{"compound": "monoclinic TiPtS4", "space_group": "P2/m", "method": "GLLB-SC", "remark": "doubtful", "effective mass of electrons [m0]": 0.69}
{"compound": "Si", "method": "PBE0@PBE", "calculated smallest direct gap [eV]": 3.912, "measured": "smallest direct gap = 3.4 eV (300 K)"}